LiAc4HgGe2 (R-3m) (+1% uniaxial strain parallel to [0001]) was studied in PET-MAD-S 1.6 (machine-learned potential), where its volume equals 30.6 Å³ per atom. Within DFT-PBEsol, Ca2CdH6 (I4/mmm) is found to have a volume of 10.9 Å³ per atom. MgCdHg2Te4 (Pmm2) (+0.75% uniaxial strain parallel to [001]) was studied in HSE06@PBE, where its calculated band gap equals 0.97 eV. In4PAs2Sb (R3m) (+1% isotropic strain within the (0001) plane) was studied in DFT (LDA), where its energy relative to the unstrained cell equals 2.043 meV/atom and its mean in-plane stress, positive in tension equals 1.121 GPa. MoGa2 (P6_3/mmc) was studied in PET-MAD-S 1.6 (machine-learned potential), where its volume equals 16.5 Å³ per atom. Within PET-MAD-S 1.6+D3(BJ) (machine-learned potential), In3GaTe2S2 (P3m1) (+1.5% biaxial (0001) strain at constant perpendicular cell length) is found to have an energy relative to the unstrained cell of 3.648 meV/atom and a mean in-plane stress, positive in tension of 1.285 GPa. Within DFT-PBE, Ru is found to have a density of 12.20 g/cm³, a mean distance to the nearest neighbour of 2.659 Å, a lattice constant a of 2.722 Å, a lattice constant c of 4.289 Å and a mean distance from the Ru site to its 12 nearest neighbours of 2.690 Å. In the lab, it shows a density of 12.2 g/cm³ (hexagonal close packed) and a = 2.706, c = 4.281 Å (hexagonal). ScIn2GaO6 (R3) was studied in MACE-MPA-0 (machine-learned potential), where its volume equals 12.1 Å³ per atom. Within optB88-vdW, ZrPbTe4 (Cmc21) is found to have a density of states within about 0.4 eV of the Fermi level of 0.188 states/eV per atom. Within DFT-PBEsol, In3AlBi4 (P3m1) is found to have a volume of 36.4 Å³ per atom. Within DFT-PBE, cubic perovskite LaFeO3 (under 2 GPa pressure) is found to have a density of states within about 0.2 eV of the Fermi level of 0.446 states/eV per atom, a spin polarisation near the Fermi level of -52.14 % and a largest spin moment on one atom of 2.625 μB. In the lab, LaFeO3 (Pnma) at ambient pressure shows an ordered moment of 4.6 μB (for Fe). Within DFT-PBE, ScP (P63/mmc) (on the lattice of TiP) is found to have a density of states within about 0.2 eV of the Fermi level of 0.161 states/eV per atom. Within DFT-PBEsol, Nd2Li3Ag (R-3m) is found to have a density of states within about 0.2 eV of the Fermi level of 2.731 states/eV per atom, a spin polarisation near the Fermi level of 73.04 % and a largest spin moment on one atom of 3.395 μB. K3P (P6_3/mmc) ([1-100]–[0001] shear strain: +3.6%) was studied in DFT-PBE, where its mean distance to the nearest neighbour equals 3.309 Å, its shortest distance from P to its first shell of neighbours equals 3.298 Å and its longest distance from P to its first shell of neighbours equals 3.804 Å. Zr2Ti2Hf3Si5 (C2) was studied in DFT (r2SCAN), where its energy of formation equals -0.41 eV per atom. Within DFT-PBEsol, PbSi3C4 (Amm2) (Pm order) is found to have a lattice constant a of 3.233 Å, a lattice constant b of 6.505 Å, a lattice constant c of 9.185 Å, a density of 5.836 g/cm³ and a mean distance to the nearest neighbour of 1.927 Å. K6ZnS4 (P63mc) (-0.75% uniaxial strain along [11-20]) was studied in MACE-MPA-0 (machine-learned potential), where its volume equals 29.4 Å³ per atom. SiC (P3m1) ([0001]–[1-100] shear strain: +1.12%) was studied in MACE-MPA-0 (machine-learned potential), where its energy relative to the unstrained cell equals 0.560 meV/atom and its shear stress equals 1.520 GPa. Within DFT-PBE, α-LiBi is found to have a lattice constant a of 3.352 Å, a lattice constant c of 4.298 Å, a density of 7.426 g/cm³ and a mean distance to the nearest neighbour of 3.199 Å. Measurements on it find a = 3.368, c = 4.256 Å (tetragonal) and a density of 7.43 g/cm³ (tetragonal, X-ray). Cu2HgGeTe4 (I-42m) (at 4 GPa) was studied in PET-OMat-S (machine-learned potential), where its volume equals 27.5 Å³ per atom. Within DFT-PBEsol, Pb3ZrTi2O9 (Cmm2) (remark: doubtful: it includes the strain energy of another functional's geometry) is found to have an energy of formation of -2.45 eV per atom. Within PET-OMat-S (machine-learned potential), Nb5C6 (P6_3/mcm) is found to have an energy of formation of -0.10 eV per atom. Within DFT-PBE, Sr2LaTaO6 (Pmm2) (remark: doubtful) is found to have a hole mass (harmonic mean over directions) of 2.821 m_e. Within PET-OMat-S (machine-learned potential), Mg3SbH3 (Pm-3m) is found to have an energy of formation of 0.23 eV per atom. Within PET-OMAD-S (machine-learned potential), WNbSiGe (Pmm2) is found to have an energy of formation of -0.20 eV per atom. Within DFT (r2SCAN), tetragonal LaVO4 (I41/amd) (+3% biaxial strain in the (100) plane, other dimensions held) is found to have a mean distance to the nearest neighbour of 1.854 Å, a shortest distance from La to its first shell of neighbours of 2.479 Å and a longest distance from La to its first shell of neighbours of 2.629 Å. FeCoMnNi (Pmmm) (+1% uniaxial strain along [100]) was studied in DFT (LDA), where its net moment equals 0.98 μB per atom. In experiments on unstrained FeCoMnNi (fcc, Fm-3m), the saturation moment per atom is 0.19 μB (as-cast, not at 0 K). Mn (Im-3m) was studied in DFT-PBEsol (remark: not the ground state), where its net moment equals 0.82 μB per atom. A sheet of HfPt2SSe5 (+1% uniaxial strain along a shortest lattice vector) was studied in PW91 (remark: doubtful), where its ionization potential equals 5.60 eV. Within RPBE, RbBaI3 (Pnma) (lattice fixed to that of RbPbI3) is found to have a calculated band gap of 3.42 eV. SnPbO2 (Cm) was studied in rev-vdW-DF2, where its hole mass (harmonic mean over directions) equals 1.527 m_e. rock salt VC (Fm-3m) (-1.6% isotropic strain within the (001) plane) was studied in DFT (LDA), where its density of states within about 0.2 eV of the Fermi level equals 0.533 states/eV per atom and its mean Fermi velocity equals 4.858 10⁵ m/s.